one Cu adatom on Cu(111) with substitutional Ti at x = 0.25 in the first atomic layer; r²SCAN+rVV10 (remark: the added element's arrangement is assumed); distance to the nearest Cu atom (at the easiest hop's saddle): 2.26 Å; height above the clean surface's outermost atom (at the easiest hop's saddle): 1.70 Å; Bader charge (at the easiest hop's saddle): -0.16 e; magnitude of its Hirshfeld spin moment (at the easiest hop's saddle): 0.11 μB